{"compound": "Tl2MnTe3O12", "space_group": "R-3m", "method": "DFT (r2SCAN)", "volume [Å³ per atom]": 13.9}
{"compound": "RuIrTe6", "space_group": "P-1, No. 2", "method": "r2SCAN+rVV10", "absorption of a small sphere in water (400 to 700 nm) [μm²/μm³]": 9.2, "absorption of a small sphere in water (700 to 1350 nm) [μm²/μm³]": 4.4}
{"compound": "YRh4Zn3", "space_group": "P4/mmm, No. 123", "method": "DFT (r2SCAN)", "resistivity times mean free path along worst axis [×10⁻¹⁶ Ω m²]": 12.3}
{"compound": "CsLu2F7", "space_group": "Cmmm, No. 65", "method": "DFT (r2SCAN)", "formation energy [eV per atom]": -4.14}
{"compound": "Ba2LaUO6", "space_group": "R-3, No. 148", "method": "hybrid DFT (HSE06)", "sizes of the largest moments within atomic spheres (U) [μB]": 0.89}
{"compound": "IrOF2", "space_group": "Pca21, No. 29", "method": "r2SCAN+rVV10", "formation energy [eV per atom]": -1.33}
{"compound": "Li2UGeSe4", "space_group": "P2/m", "method": "DFT (r2SCAN)", "electrons per atom (filled shells, Se 4p)": 4.6, "band centre from the valence band top (filled shells, Se 4p) [eV]": -2.79}
{"compound": "HfTiN2", "space_group": "R-3m, No. 166", "method": "DFT (r2SCAN)", "quadrupole coupling size (Ti) [MHz]": 0.624, "highest NQR line (Ti) [MHz]": 0.134, "field gradient Vzz (N) [×10²¹ V/m²]": -0.03}
{"compound": "Ca2CrNbO6", "space_group": "P21/c", "method": "r2SCAN+U", "mean Bader charge (Ca) [e]": 1.60, "mean Bader charge (Cr) [e]": 1.90, "mean Bader charge (Nb) [e]": 2.83, "mean Bader charge (O) [e]": -1.32}
{"compound": "Fe3In2S2", "space_group": "R-3m", "method": "DFT (r2SCAN)", "electrons per atom (filled shells, S 3p)": 4.5, "band centre from the Fermi level (filled shells, S 3p) [eV]": -4.56}
{"compound": "C6H2N3Cl3", "space_group": "P21, No. 4", "method": "r2SCAN+rVV10", "electron mass (normal to the ab plane) [m_e]": 2.8, "electron mass (along b) [m_e]": 11, "electron mass (along a) [m_e]": 19}
{"compound": "NaMg2IO6", "space_group": "Pnnm, No. 58", "method": "r2SCAN shifted to the HSE06 gap", "onset of direct absorption at 1 per μm [eV]": 5.33, "computed onset above band gap [eV]": 0.86, "onset of direct absorption at 10 per μm [eV]": 5.60, "direct absorption at 589 nm [per μm]": 0.00, "efficiency of an ideal solar cell 0.5 μm thick by direct absorption [%]": 0.0}
{"compound": "Pt2InGa", "space_group": "P21/m, No. 11", "method": "DFT (r2SCAN)", "interband ε2 (3 eV)": 11, "interband ε2 (5 eV)": 8.0}
{"compound": "TaCuSi", "space_group": "Pnma", "method": "DFT (r2SCAN)", "volume [Å³ per atom]": 13.8}
{"compound": "Ca3Ni2Ge3", "space_group": "Cmcm, No. 63", "method": "DFT (r2SCAN)", "interband ε2 (3 eV)": 8.7, "interband ε2 (5 eV)": 5.7}
{"compound": "Mn2Ga", "space_group": "I4/mmm, No. 139", "method": "DFT (r2SCAN)", "largest spin moment within a sphere [μB]": 3.68}
{"compound": "Fe4Ni2GeSi", "space_group": "P-4m2, No. 115", "method": "DFT (r2SCAN)", "mean Bader charge (Fe) [e]": 0.20, "mean Bader charge (Ni) [e]": -0.31, "mean Bader charge (Ge) [e]": -0.18, "mean Bader charge (Si) [e]": 0.01}
{"compound": "Ag5ScSe4", "space_group": "C2/m, No. 12", "method": "DFT (r2SCAN)", "states at the Fermi level [per eV per atom]": 0.043}
{"compound": "La2Rh3IrGa4", "space_group": "P-4m2, No. 115", "method": "DFT (r2SCAN)", "bulk modulus [GPa]": 129}
{"compound": "C8H6N2O4", "space_group": "C2221, No. 20", "method": "r2SCAN+rVV10", "electrons per atom (filled shells, N 2p)": 2.8, "band centre from the valence band top (filled shells, N 2p) [eV]": -6.81}
{"compound": "CaY5In6", "space_group": "Immm, No. 71", "method": "DFT (r2SCAN)", "mean Bader basin volume (Ca) [Å³]": 14.9, "mean Bader basin volume (Y) [Å³]": 18.7, "mean Bader basin volume (In) [Å³]": 35.3}
{"compound": "MnRh2IrS8", "space_group": "P2/m, No. 10", "method": "DFT (r2SCAN)", "largest spin moment within a sphere [μB]": 0.78}
{"compound": "C11H12N2O3S", "space_group": "P-1, No. 2", "method": "r2SCAN+SOC", "valence spin splitting [meV]": 0.00, "valence spin splitting coefficient α [eV Å]": 0.00, "conduction spin splitting [meV]": 0.00, "conduction spin splitting coefficient α [eV Å]": 0.00}
{"compound": "RbAgGa2Br8", "space_group": "P-3", "method": "r2SCAN+rVV10 shifted to the HSE06 gap", "refractive index at 589 nm (across c)": 1.93, "refractive index at 589 nm (along c)": 1.92}